First-principles data

Calculations on the reaction Cl* + MoO2Cl2 → MoO2Cl3* (bound by one of its O in the place of that Cl) on c(2×2)-Cl phase on Cu(100), half a monolayer in the fourfold hollow sites (surface cell area 1.01 nm², p = 10 Pa) with transition-state theory on optB88-vdW//r²SCAN+rVV10 (remark: r2SCAN+rVV10 missed its lab check on sticking probabilities; a higher saddle may lie on the way; the product can fall back, so it assumes a further step that takes 1 s; the product is barely a minimum; the saddle may be that of another motion; with estimated vibrations) yield a lg(r_net / s⁻¹) per site, competing pathways excluded, T = 150 °C of -17.3, a lg(r_net / s⁻¹) per site, competing pathways excluded, T = 250 °C of -16.3, a lg(r_net / s⁻¹) per site, competing pathways excluded, T = 350 °C of -15.7 and a lg(r_net / s⁻¹) per site, competing pathways excluded, T = 450 °C of -15.2.
With transition-state theory on optB88-vdW//r²SCAN+rVV10, we obtain for the reaction C8H18O3P* + H2 → OctPO3H2 + H* at a full inhibitor layer of octylphosphonic acid (bound by OctPO3H2 + OH* → PC8H18O3* + H2O; 4.1 per nm²) on amorphous SiO2 with 4.1 OH per nm² (1.45 nm² cell, gas at 10 Pa) (remark: r2SCAN+rVV10 missed its lab check on layers' densities and losses; one patch of a glass that a learned potential made; the loss may only thin the layer; the reference surface relaxed to a lower form; the slab has a lower form) a lg(r_net / s⁻¹) per site, competing pathways excluded, T = 150 °C of -18.1, a lg(r_net / s⁻¹) per site, competing pathways excluded, T = 250 °C of -12.4, a lg(r_net / s⁻¹) per site, competing pathways excluded, T = 350 °C of -9.5 and a lg(r_net / s⁻¹) per site, competing pathways excluded, T = 450 °C of -7.7.